DFT results

Q: What does r2SCAN+rVV10 give for KEuPSe4 [P21/m]?
A: The per-atom electron population of the occupied Se(4p) states is 4.6 and the band center ε_4p − E_VBM of occupied Se states is -3.62 eV.

Task: estimate the r²SCAN result for Zn2Cu2Ca3P4 [P-3m1].
Answer: per-atom electron population of the occupied Cu(3d) states 9.8, band center ε_3d − E_VBM of occupied Cu states -3.73 eV, per-atom electron population of the occupied Zn(3d) states 10, band center ε_3d − E_VBM of occupied Zn states -8.25 eV, per-atom electron population of the occupied P(3p) states 4.8 and band center ε_3p − E_VBM of occupied P states -3.68 eV